r2SCAN with HSE06 band edges gives N on Se's site in ZnGa2Se4 (space group P-42m) (remark: further charges may be stable) a number of singly occupied orbitals in the 0 charge state of 1 and a number of singly occupied orbitals in the -1 charge state of 0.00.
r2SCAN with HSE06 band edges predicts that Mg replacing Y (Mg_Y) in tetragonal YOF (remark: further charges may be stable) has a number of singly occupied orbitals in the 0 charge state of 1 and a number of singly occupied orbitals in the -1 charge state of 0.00.
r2SCAN with HSE06 band edges gives W replacing Ta (W_Ta) in LaTa3O9 (space group Pnma) (4a (0, 0, 0)) (remark: further charges may be stable) a number of singly occupied orbitals in the +1 charge state of 0.00, a number of singly occupied orbitals in the 0 charge state of 1, a number of singly occupied orbitals in the -1 charge state of 2 and a number of singly occupied orbitals in the -2 charge state of 3.
r2SCAN with HSE06 band edges predicts that La vacancy in orthorhombic LaScO3 (space group Pnma) has a number of singly occupied orbitals in the +3 charge state of 0.00, a number of singly occupied orbitals in the +2 charge state of 1, a number of singly occupied orbitals in the +1 charge state of 0.00, a number of singly occupied orbitals in the -2 charge state of 1 and a number of singly occupied orbitals in the -3 charge state of 0.00.
r2SCAN with HSE06 band edges gives S on O's site in Li2O (space group Fm-3m) a number of singly occupied orbitals in the +1 charge state of 1 and a number of singly occupied orbitals in the 0 charge state of 0.00.
r2SCAN+rVV10 with HSE06 band edges predicts that a native Se interstitial (Se_i) in BaB2Se4 (space group Cc) has a number of singly occupied orbitals in the +2 charge state of 0.00, a number of singly occupied orbitals in the 0 charge state of 0.00, a number of singly occupied orbitals in the -1 charge state of 1 and a number of singly occupied orbitals in the -2 charge state of 0.00.
r2SCAN with HSE06 band edges gives F replacing O (F_O) in BiCuW2O8 (space group P-1) (atomic position 2i: 0.5, 0.73, 0.92) (remark: further charges may be stable) a number of singly occupied orbitals in the +1 charge state of 0.00 and a number of singly occupied orbitals in the 0 charge state of 1.
r2SCAN with HSE06 band edges predicts that Sn replacing Bi (Sn_Bi) in Ag2BiSbSe4 (space group Imma) has a number of singly occupied orbitals in the 0 charge state of 1 and a number of singly occupied orbitals in the -1 charge state of 0.00.